Simulation summary

Formula, Symmetry, Case, Method, Remark, Result
CoNi3Ge2Si2, Pm, +6.75% shear strain between [001] and [010], DFT-PBEsol, -, mean density of states in a window of roughly ±0.2 eV centred on EF 0.303 states/eV per atom; strain energy per atom 18.90 meV atom⁻¹; τ 7.143 GPa
WPtS₄, P-6m2, "(0001) biaxial strain, ε = +2%", LDA (VWN), -, mean density of states in a window of roughly ±0.2 eV centred on EF 0.493 states/eV per atom
W2Co2CuAl3, Pmmm, -0.75% biaxial strain in the (100) plane, DFT-PBE, -, mean density of states in a window of roughly ±0.2 eV centred on EF 0.760 states/eV per atom; strain energy per atom 0.683 meV atom⁻¹; mean in-plane stress (negative in compression) -1.228 GPa
La₃Sc, Imm2, +1.2% [010] uniaxial strain, BLYP, "doubtful: the average over energy may be far from the value at the Fermi level itself, and can even change the other way", mean density of states in a window of roughly ±0.2 eV centred on EF 1.889 states/eV per atom
WNb₆, Fmmm, -1.2% [100] uniaxial strain, DFT-PBE, -, mean density of states in a window of roughly ±0.2 eV centred on EF 1.159 states/eV per atom
RuNiSi₄, R-3m, at 6 GPa, DFT-PBEsol, -, mean density of states in a window of roughly ±0.2 eV centred on EF 0.333 states/eV per atom
Ca₃Pb, Pm-3m, +0.8% [001] uniaxial strain, DFT-PBEsol, doubtful, mean density of states in a window of roughly ±0.2 eV centred on EF 0.286 states/eV per atom
Ag3CuIn4, Pmm2, -0.75% biaxial strain in the (001) plane, DFT-PBE, -, mean density of states in a window of roughly ±0.2 eV centred on EF 0.376 states/eV per atom